When the tetragonal AuCaZn<sub>3</sub> (100) surface (I4mm) (8.1 Å thick film) is calculated with PET-OMat-S (machine-learned potential), the surface formation energy is 0.7 J m⁻².
We ran PBEsol on the tetragonal O<sub>4</sub>Sr<sub>2</sub>Ta (100) surface (I4/mmm) (6.0 Å thick film) and found that its surface formation energy is 1.0 J m⁻².
When the rhombohedral PtTeY<sub>2</sub> (11-20) surface (R3m) (12.4 Å thick film) is calculated with r2SCAN+SOC (remark: doubtful: it includes the strain energy of another functional's geometry), the surface formation energy is 1.1 J m⁻².
When the (10-10) surface of WTi2O6 (P-31m) (4.3 Å film) is calculated with HSE06 (remark: doubtful: it includes the strain energy of another functional's geometry), the surface formation energy is 1.4 J m⁻².
We ran HSE06 on the tetragonal AgIn<sub>4</sub>Y<sub>5</sub> (110) surface (P4/mmm) (10.0 Å thick film) (remark: doubtful: it includes the strain energy of another functional's geometry) and found that its surface formation energy is 0.9 J m⁻².
We ran r2SCAN on the (110) facet of tetragonal YTaO<sub>4</sub> (yttrium orthotantalate) (I4<sub>1</sub>md) (12.2 Å thick film) and found that its surface formation energy is 1.0 J m⁻².
We ran PET-OMAD-S (machine-learned potential) on the (10-11) surface of In3Se2 (R-3m) (3.5 Å film) and found that its surface formation energy is 0.6 J m⁻².
We ran r2SCAN+SOC on the rhombohedral C<sub>2</sub>HfTi<sub>2</sub> (11-20) surface (R-3m) (9.4 Å thick film) (remark: doubtful: it includes the strain energy of another functional's geometry) and found that its surface formation energy is 3.0 J m⁻².